Calculated properties

Compound, Space group, System, Functional, Remark, ¹⁷O isotropic hyperfine coupling constant [MHz], ¹⁷O anisotropic hfi parameter (A∥ − a)/2 [MHz], Voronoi spin population of the atom [electrons]
alpha-quartz SiO2, No. 154, "pair made of an Al-on-Si substitution and a F interstitial defect (Al_{Si}–F_{i}), charge +1, spin 1/2, about C1 symmetry, nucleus: O with 1 Si at 1.66 Å and 1 Al at 1.74 Å, with the most spin", PBEsol on HSE06 geometries, "a lower, rearranged state exists; HSE06, which gave the structure, may spread the hole too far", -11.9, -50.0, 0.328